Simulation summary

Q: What does PBEsol on r²SCAN+rVV10 geometries give for a freestanding anatase-phase (I41/amd) TiO₂ nanosheet with (101) faces and 6 cation layers (1 Zr (on Ti) per 39 Å² 2×1 cell, clean faces, dopants at the film centre) (remark: not checked against measurements)?
A: The solution energy (taking up monoclinic ZrO2 and giving off rutile TiO2) is 0.586 eV per Zr and the absolute change in vacuum-level offset upon doping is 0.07 eV.

Q: What does PBEsol on r²SCAN+rVV10 geometries give for a free-standing (001) film of 6 cation layers cut from monoclinic (P21/c) HfO2 (2×1 cell, bare, doped with 1 Zr for Hf per 53 Å² cell, dopants in the second cation layer) (remark: not checked against measurements)?
A: The solution energy (taking up monoclinic ZrO2 and giving off monoclinic HfO2) is -0.015 eV per Zr and the E_vac offset change vs. undoped film (dopant-side face − far face) is -0.02 eV.